Computed values

Ti$_4$Co$_{16}$CuNi$_3$ (P$\bar{4}$3m)
functional: PET-OMat-S (machine-learned potential)
transverse speed of sound in a polycrystal: 3.073 km/s
elastic Debye temperature: 447.4 K

La$_3$YSc$_2$O$_6$ (C2/m)
functional: MACE-MPA-0 (machine-learned potential)
transverse speed of sound in a polycrystal: 3.008 km/s
elastic Debye temperature: 367.0 K

CsAsH (C2/m)
functional: GGA-PBEsol
transverse speed of sound in a polycrystal: 1.244 km/s
elastic Debye temperature: 136.6 K

Ni8PdAuSn2 (P-1)
functional: PET-OMat-S (machine-learned potential)
transverse speed of sound in a polycrystal: 2.222 km/s
elastic Debye temperature: 314.9 K

TaNb$_3$Rh$_{12}$ (Im$\bar{3}$m)
functional: MACE-MPA-0 (machine-learned potential)
transverse speed of sound in a polycrystal: 3.457 km/s
elastic Debye temperature: 465.6 K

RePt$_3$Fe$_4$ (Fmm2)
functional: PET-OMat-S (machine-learned potential)
remark: not the ground state
transverse speed of sound in a polycrystal: 2.646 km/s
elastic Debye temperature: 377.8 K

ScRuCo$_2$C (P4/mmm)
functional: r²SCAN
transverse speed of sound in a polycrystal: 3.676 km/s
elastic Debye temperature: 534.2 K

HfMoZr$_4$N$_6$ (Pm)
functional: HSE
transverse speed of sound in a polycrystal: 4.281 km/s
elastic Debye temperature: 627.6 K

YSbS$_3$ (P2$_1$/m)
functional: GGA-PBEsol
transverse speed of sound in a polycrystal: 2.643 km/s
elastic Debye temperature: 311.8 K

CdHg3Zn6S10 (Pm)
functional: Stillinger-Weber (force field)
transverse speed of sound in a polycrystal: 2.339 km/s
elastic Debye temperature: 280.1 K

Ta$_2$V$_2$GaGe (C2/m)
functional: r²SCAN
transverse speed of sound in a polycrystal: 3.176 km/s
elastic Debye temperature: 425.8 K

Al$_3$GaSe$_2$S$_2$Te$_2$ (P1)
functional: SevenNet-0 (machine-learned potential)
transverse speed of sound in a polycrystal: 1.903 km/s
elastic Debye temperature: 205.4 K

In$_2$TeS (Pmn2$_1$)
functional: GGA-PBEsol
transverse speed of sound in a polycrystal: 1.736 km/s
elastic Debye temperature: 190.4 K

NbBC (P-6m2)
functional: GGA-PBEsol
transverse speed of sound in a polycrystal: 4.830 km/s
elastic Debye temperature: 767.5 K

CsKMgSnS$_4$ (I222)
functional: r²SCAN
transverse speed of sound in a polycrystal: 2.034 km/s
elastic Debye temperature: 222.1 K

Ca2Al3Ga5 (C222)
functional: PET-MAD-S 1.6 (machine-learned potential)
transverse speed of sound in a polycrystal: 2.125 km/s
elastic Debye temperature: 263.4 K

CuAgAl$_{12}$ (C2/m)
functional: EAM (force field)
transverse speed of sound in a polycrystal: 2.904 km/s
elastic Debye temperature: 382.9 K

HfNb$_2$Ir$_9$ (P$\bar{3}$m1)
functional: SevenNet-0 (machine-learned potential)
transverse speed of sound in a polycrystal: 1.787 km/s
elastic Debye temperature: 242.8 K

Mg$_3$TiCoRh$_3$ (I2$_1$2$_1$2$_1$)
functional: MACE-MPA-0 (machine-learned potential)
transverse speed of sound in a polycrystal: 2.963 km/s
elastic Debye temperature: 401.8 K

BaSrPt2Al3 (Cm)
functional: PET-MAD-S 1.6 (machine-learned potential)
transverse speed of sound in a polycrystal: 2.223 km/s
elastic Debye temperature: 258.0 K

MnFe$_2$Ni$_2$ (R$\bar{3}$m)
functional: GGA-PBEsol
transverse speed of sound in a polycrystal: 2.696 km/s
elastic Debye temperature: 408.3 K

Ti$_3$NbCo$_4$Cu$_2$ (Amm2)
functional: GGA-PBEsol
transverse speed of sound in a polycrystal: 3.006 km/s
elastic Debye temperature: 427.2 K

Ni$_2$PtAuBi$_6$ (Pm)
functional: MACE-MPA-0 (machine-learned potential)
transverse speed of sound in a polycrystal: 1.223 km/s
elastic Debye temperature: 140.3 K

Ni$_3$PdAu$_3$In$_2$ (Cm)
functional: r²SCAN
transverse speed of sound in a polycrystal: 1.497 km/s
elastic Debye temperature: 203.2 K